First-principles data

PET-OMAD-S+D3(BJ) (machine-learned potential) run on ZrTi₂Sr₃O₉ in P3̄m1, #164, (0001) in-plane biaxial strain of +2.4% finished: volume = 13 Å³ per atom